H_i in the interfacial region of HfO2 on Si(001), 0.5 Å into the Si from interface 2, the lower (001) face of Si against HfO2, bonded to 1 O at charge +1, bonded to 2 Hf at charge -1 by HSE (remark: one site in one model; its depth differs with its charge; this method missed its lab check) -> (+1/-1) charge transition level above the Si VBM 0.89 eV, CTL (+1/-1) depth below the Si CBM 0.24 eV, Et − Ev (+1/-1), a-HfO2 3.75 eV, separation between the amorphous HfO2 conduction-band edge and the +1/-1 trap level, EC − Et 1.80 eV
interstitial O near the interface of SiO2 on Si(110), 1.7 Å into the Si from interface 1, bonded to 2 Si at charge 0, bonded to 2 Si at charge -2 by HSE (remark: one site in one model; a metastable level; its rebonding leaves an atom further out short of a bond; its depth differs with its charge; this method missed its lab check) -> (-1/-2) charge transition level above the Si VBM 0.95 eV, CTL (-1/-2) depth below the Si CBM 0.18 eV, Et − Ev (-1/-2), a-SiO2 4.48 eV, separation between the amorphous SiO2 conduction-band edge and the -1/-2 trap level, EC − Et 2.99 eV
vacancy on the Si site near the interface of the HfO2/SiO2 layers on Si(110), in Si, 4.4 Å from interface 1 (upper Si(110) face in contact with SiO2), site coordinated by 4 Si by HSE (remark: one site in one model; one charge is only metastable; a nearby site is lower; a lower state of another sort isn't counted; this method missed its lab check) -> (+2/+1) charge transition level above the Si VBM -0.15 eV, CTL (+2/+1) depth below the Si CBM 1.28 eV, Et − Ev (+2/+1), a-SiO2 3.40 eV, separation between the amorphous SiO2 conduction-band edge and the +2/+1 trap level, EC − Et 4.08 eV, Et − Ev (+2/+1), a-HfO2 2.71 eV, separation between the amorphous HfO2 conduction-band edge and the +2/+1 trap level, EC − Et 2.84 eV
substitutional N on the Si site with added H near the Si3N4/Si(001) interface, depth in Si = 9.0 Å, relative to interface 2 by HISS (remark: one site in one model; one charge is only metastable; the passivant doesn't stay bonded at the defect; the same calculation in HSE06 missed its lab check) -> (+1/0) charge transition level above the Si VBM -0.18 eV
near-interface Si vacancy in Si2N2O/Si(001), 2.3 Å into the Si from interface 1, at a site bonded to 4 Si by HSE (remark: one site in one model; one charge is only metastable; a nearby site is lower; a lower state of another sort isn't counted; not converged with the cell's size; this method missed its lab check) -> (-1/-2) charge transition level above the Si VBM 1.18 eV, CTL (-1/-2) depth below the Si CBM -0.05 eV, Et − Ev (-1/-2), a-Si2N2O 2.67 eV, separation between the amorphous Si2N2O conduction-band edge and the -1/-2 trap level, EC − Et 2.33 eV